Simulation summary

With vdW-DF3-opt1, we obtain for AgAl in C2/m a density of states within about 0.4 eV of the Fermi energy of 0.264 states/eV per atom.
Calculations on the Sc₂RhPd (110) surface in P4/mmm (film thickness 9.0 Å) with vdW-DF-cx (remark: doubtful: it includes the strain energy of another functional's geometry) yield an E_surf of 1.74 J m⁻².
Calculations on a neutral O vacancy (V_O) (site 2 of 4) in Sc₂TaNbO₈ in C2 (24-atom host supercell, chemical potentials taken from the elemental phases) with r2SCAN+D3(BJ)-ATM yield a formation energy of 6.06 eV.
With mTASK, we obtain for the YAsSe (010) surface in Pnma (film thickness 3.9 Å) an IP of 5.23 eV.
With hybrid DFT (HSE06), we obtain for an Ir atom occupying a Ru lattice site (Ir_Ru) in SrRu₂P₂ in I4/mmm (substitution level 1/10) a ΔE_sub of 0.06 eV.
Calculations on CaV₂O₅ in Pmmn with hybrid DFT (HSE06) (remark: doubtful) yield a calculated largest eigenvalue gap in the neighborhood of the Fermi level of 3.261 eV.
With vdW-DF-cx, we obtain for a (010) film of Hf3Pd2NiGaAl2 (about 12 Å thick ({10-10} on the underlying hexagonal axes), with Au for the outermost Pd) a calculated VBM–CBM gap of 0.00 eV.
Calculations on the (110) surface of K3NbSe2Te2 in Fmm2 (16.2 Å film) with PET-OMat-S (machine-learned potential) yield an E_surf of 0.15 J m⁻².
With MS0, we obtain for the LaIrGe₂Si (100) surface in I4mm (film thickness 8.8 Å) a density of states within about 0.2 eV of the Fermi energy of 0.503 states/eV per atom.
Calculations on a (0001) film of Li (about 15 Å thick, with Mn for the outermost Li) with TASK yield a work function Φ of 3.21 eV.
Calculations on Cs₂PdS₂ in Immm with r2SCAN+SOC yield a volume per atom of 29.4 Å^3/atom.
With WC, we obtain for a neutral Y vacancy in YScN2 in R-3m (28-atom cell, from the pure elements) (remark: doubtful: it includes the strain energy of another functional's geometry) a formation energy of 8.68 eV.
With rev-vdW-DF2, we obtain for the Pd₂TeSe₂S (100) surface in P2₁ (film thickness 6.1 Å) a calculated VBM–CBM gap of 0.70 eV.
With DFT (PBEsol), we obtain for the MoRh₄Pt₄ (100) surface in I4/mmm (film thickness 4.1 Å) a work function Φ of 5.31 eV.
With rVV10+SOC, we obtain for ZrVSe₄ in P2/m a density of states within about 0.2 eV of the Fermi energy of 0.543 states/eV per atom, a largest local magnetic moment (spin contribution) of 1.262 μB and a maximum absolute local orbital moment of 0.028 μB.
With PBEsol+DMFT, we obtain for the Ta₄NiP (101) surface in P4/mcc (film thickness 5.7 Å) a maximum dynamically screened moment of a d shell in the paramagnetic state of 0.070 μB, a max. instantaneous d moment of 1.093 μB and a m*/m_band of 1.038.
With mBEEF, we obtain for a neutral Cu-on-Ge antisite (Cu_Ge) in BaYCu₂Ge₂ in P3̄m1 (simulation box of 24 atoms) a density of states within about 0.4 eV of the Fermi energy of 0.433 states/eV per atom.
With rSCAN, we obtain for a two-dimensional (2D) nanosheet of zinc telluride in R3̄m (1L) an EA of 4.05 eV. In the lab, ZnTe (cubic, F-43m) shows an electron affinity of 3.53 eV (298 K).
With PET-OMat-S+D3(BJ) (machine-learned potential), we obtain for a sheet of SiTe in Cmc21 (1 layer) a formation energy per atom of 0.11 eV/atom.
Calculations on the (110) surface of TiRu2Pt2Al3 in P4mm (10.9 Å film) with DFT (r2SCAN) yield a work function Φ of 4.69 eV.
With hybrid DFT (HSE06), we obtain for the (10-10) surface of W3Mo3Al2 in R32 (6.0 Å film) (remark: doubtful: it includes the strain energy of another functional's geometry) an E_surf of 3.29 J m⁻².
With TM, we obtain for a Cd atom occupying a Mg lattice site (Cd_Mg) in Mg₃RhPd₂Ga₃ in P6̄2m (substitution level 1/9) a density of states within about 0.4 eV of the Fermi energy of 0.410 states/eV per atom.
Calculations on the niobium monoxide (110) surface in Pm3̄m (film thickness 9.9 Å) with DFT (PBEsol) yield a work function Φ of 3.21 eV.
Calculations on the (10-10) surface of Pb6STe5 in P-3m1 (3.9 Å film) with hybrid DFT (HSE06) yield an EA of 3.95 eV.
With hybrid DFT (HSE06), we obtain for Sn substituting for Ti (site 4 of 4) in HfZr2Ti5N4 in Pmm2 (1 in 15) (remark: doubtful: it includes the strain energy of another functional's geometry) a ΔE_sub of 3.56 eV.
With PBEsol+D3(BJ), we obtain for Sr₃Zn₃Si₂Ge in R32 a volume per atom of 22.6 Å^3/atom.
With PET-OMat-S (machine-learned potential), we obtain for Ga₇CuTe₉ in P1 (dopants on mutually distant sites) (remark: doubtful: the cells may differ in a second way, such as a distortion that only some of them made, so their differences needn't come from the stated change) a pair binding energy (negative = bound) of -2.108 eV.
Calculations on TiCu₈ in I4/mmm with HSEsol yield a density of states within about 0.4 eV of the Fermi energy of 0.469 states/eV per atom.
With HSE12, we obtain for the Al₆AsSb₅ (100) surface in C2 (film thickness 19.3 Å) an IP of 5.46 eV.
Calculations on the FePt₅ (101) surface in P4/mmm (film thickness 8.0 Å) with DFT (LDA) yield a density of states within about 0.2 eV of the Fermi energy of 1.334 states/eV per atom, a spin polarization near EF of 2.65 % and a largest local magnetic moment (spin contribution) of 3.037 μB.
Calculations on a neutral Te interstitial in GeBi2Sb2Te7 in P-3m1 (36-atom cell, from the pure elements) with TM (remark: doubtful: it includes the strain energy of another functional's geometry) yield a formation energy of 1.24 eV.
With BLYP, we obtain for a slab model of the (110) surface of LaAu₂ (slab thickness of about 8 Å) a density of states within about 0.2 eV of the Fermi energy of 0.790 states/eV per atom.